First-principles data

At the r²SCAN level, the (100) surface of HfSiTe (space group P4/nmm) (7.3 Å film) shows a work function of 4.4 eV.